methylated amorphous SiO2 as a model for SiOCH, with 2.8 Si–CH3 nm⁻² and 1.4 OH nm⁻², reaction C3H9Si* + H2 → C3H10Si + H* at a full inhibitor layer of (diethylamino)trimethylsilane (bound by SiMe3(NEt2) + H* → SiC3H9* + C4H11N; 0.7 per nm²), 1.45 nm² cell / r2SCAN+rVV10 (remark: one patch of a glass that a learned potential made; the slab may have a lower form) / atoms-in-molecules (AIM) charge of the reacting O atom at the transition state -1.56 e / atoms-in-molecules (AIM) charge of the reacting Si atom at the transition state 2.95 e